Simulation summary

According to HSEsol, HfNi2P2 [I4/mmm] has a density of states within about 0.2 eV of the Fermi level of 0.159 states/eV per atom, a shear modulus (Hill average) of 82.18 GPa, a Young's modulus (Hill average) of 219.0 GPa, an elastic constant C11 of 337.6 GPa, an elastic constant C12 of 105.6 GPa and an elastic constant C13 of 189.6 GPa.
According to PBEsol+SOC, Rh3Ga2Al [P4/mmm] has a density of states within about 0.2 eV of the Fermi level of 0.387 states/eV per atom.
At the HSE06 level, CoNiIn2 [P4/mmm] (remark: doubtful: the cell isn't fully relaxed) shows a density of states within about 0.2 eV of the Fermi level of 0.279 states/eV per atom, a spin polarisation near the Fermi level of -23.11 % and a largest spin moment on one atom of 1.867 μB.
At the HSE06 level, indium antimony telluride (In3SbTe2) [Immm] shows a density of states within about 0.2 eV of the Fermi level of 0.256 states/eV per atom.
According to HSE06, Ti6C [Cmmm] has a density of states within about 0.2 eV of the Fermi level of 0.488 states/eV per atom.
At the HSE06 level, TiMo5Sb2 [P-4m2] (on the lattice of TiV5Sb2) shows a density of states within about 0.2 eV of the Fermi level of 0.384 states/eV per atom.
According to r2SCAN+rVV10, TiMoS4 [R3m] has a density of states within about 0.2 eV of the Fermi level of 0.287 states/eV per atom.
According to PBEsol, orthorhombic SrCuO2 (external pressure of 2.5 GPa) has a density of states within about 0.2 eV of the Fermi level of 0.168 states/eV per atom.
According to r2SCAN, L10 AuCu [P4/mmm] (uniaxial strain ∥ [100]: -1%) has a density of states within about 0.2 eV of the Fermi level of 0.266 states/eV per atom, a mean Fermi velocity of 10.23 10⁵ m/s, an energy relative to the unstrained cell of 0.598 meV/atom and a uniaxial stress, positive in tension of -1.404 GPa.
According to PBEsol, PtCu2Al2 [Cm] has a density of states within about 0.2 eV of the Fermi level of 0.261 states/eV per atom, a shear modulus (Hill average) of 63.24 GPa, a Young's modulus (Hill average) of 168.1 GPa, a Drude plasma energy (mean over directions) of 5.889 eV, a resistivity times mean free path, ρλ (mean over directions) of 12.35 10⁻¹⁶ Ω m² and a Poisson's ratio (Hill average) of 0.329.
According to PBEsol, CoCuAl2 [Cmme] has a density of states within about 0.2 eV of the Fermi level of 0.114 states/eV per atom, a shear modulus (Hill average) of 93.17 GPa, a Young's modulus (Hill average) of 234.2 GPa, a Poisson's ratio (Hill average) of 0.257, a longitudinal speed of sound in a polycrystal of 6.861 km/s and a transverse speed of sound in a polycrystal of 3.926 km/s.
At the BLYP level, VRh [Pm-3m] (fixed VCo cell) shows a density of states within about 0.2 eV of the Fermi level of 1.375 states/eV per atom, a mean Fermi velocity of 3.380 10⁵ m/s, a spin polarisation near the Fermi level of 45.83 % and a largest spin moment on one atom of 1.192 μB.
According to r2SCAN, BaRu2C2 [I4/mmm] has a density of states within about 0.2 eV of the Fermi level of 0.451 states/eV per atom.
At the BLYP level, Hf4WCr [P4/mmm] shows a density of states within about 0.2 eV of the Fermi level of 1.596 states/eV per atom, a spin polarisation near the Fermi level of -16.20 % and a largest spin moment on one atom of 1.443 μB.
At the r2SCAN+SOC level, SnPbGe3Si3 [Pm] (+2% equibiaxial strain in (001)) shows a density of states within about 0.2 eV of the Fermi level of 0.044 states/eV per atom.
At the r2SCAN+SOC level, Ga2AlNAs2 [P3m1] (fixed In2AlNAs2 cell) shows a density of states within about 0.2 eV of the Fermi level of 0.101 states/eV per atom.
According to LDA, Pb2CdSnTe4 [P4mm] (-0.8% equibiaxial strain in (110)) has a density of states within about 0.2 eV of the Fermi level of 0.139 states/eV per atom.
At the SCAN level, Ti3CN2 [Immm] shows a density of states within about 0.2 eV of the Fermi level of 0.349 states/eV per atom.
According to PBEsol, CuCoP [P4/nmm] has a density of states within about 0.2 eV of the Fermi level of 0.766 states/eV per atom, a spin polarisation near the Fermi level of 4.42 % and a largest spin moment on one atom of 0.116 μB.
According to LDA (VWN), Mo3Nb3Pt2 [R32] (remark: doubtful: the average over energy may be far from the value at the Fermi level itself, and can even change the other way) has a density of states within about 0.2 eV of the Fermi level of 1.233 states/eV per atom.
According to PBEsol, Ta4CoSi [I422] (uniaxial strain ∥ [110]: -0.8%) has a density of states within about 0.2 eV of the Fermi level of 0.880 states/eV per atom, an energy relative to the unstrained cell of 0.918 meV/atom and a uniaxial stress, positive in tension of -2.497 GPa.
At the HSE06 level, InNiSn [P4/nmm] shows a density of states within about 0.2 eV of the Fermi level of 0.252 states/eV per atom.
According to PBEsol, KBaRu2O6 [Pmmm] (on the lattice of KBaTi2O6) has a density of states within about 0.2 eV of the Fermi level of 0.709 states/eV per atom, a spin polarisation near the Fermi level of 26.47 % and a largest spin moment on one atom of 0.702 μB.
At the HSE03 level, CaLaPt4 [F-43m] shows a density of states within about 0.2 eV of the Fermi level of 0.681 states/eV per atom.
At the r2SCAN+D4+SOC level, CuAl2-type AgIn2 (-4.5% biaxial strain parallel to (110), zero out-of-plane strain) shows a density of states within about 0.2 eV of the Fermi level of 0.343 states/eV per atom, an energy relative to the unstrained cell of 42.87 meV/atom and a mean in-plane stress, positive in tension of -7.977 GPa.
According to LDA, ZnTi5 [P-6m2] (fixed MgTi5 cell) has a density of states within about 0.2 eV of the Fermi level of 1.113 states/eV per atom.
According to r2SCAN+D3(BJ)-ATM, ZrAuCl6 [P-1] (-1% equibiaxial strain in (010)) has a density of states within about 0.2 eV of the Fermi level of 0.569 states/eV per atom, an energy relative to the unstrained cell of 1.151 meV/atom and a mean in-plane stress, positive in tension of -0.734 GPa.
At the r2SCAN level, CuAl2-type iron digermanide (+1.6% equibiaxial strain in (110)) shows a density of states within about 0.2 eV of the Fermi level of 0.380 states/eV per atom, a spin polarisation near the Fermi level of -4.84 %, a largest spin moment on one atom of 2.142 μB, an energy relative to the unstrained cell of 5.030 meV/atom and a mean in-plane stress, positive in tension of 3.623 GPa. In the lab, unstrained FeGe2 (I4/mcm) shows an ordered moment of 1 μB (for Fe, 4.2 K, approximate).
According to OFR2, VFeSb [P6_3/mmc] has a density of states within about 0.2 eV of the Fermi level of 1.072 states/eV per atom.
According to vdW-DF-cx, Hf4AgCu [P4/mmm] has a density of states within about 0.2 eV of the Fermi level of 0.523 states/eV per atom.
At the LDA level, PbSi4C [Imm2] (uniaxial strain ∥ [010]: -1.2%) shows a density of states within about 0.2 eV of the Fermi level of 0.283 states/eV per atom, an energy relative to the unstrained cell of 1.106 meV/atom and a uniaxial stress, positive in tension of -1.475 GPa.
At the mBEEF level, V3Mo2 [R-3m] (external pressure of 12 GPa) shows a density of states within about 0.2 eV of the Fermi level of 0.732 states/eV per atom.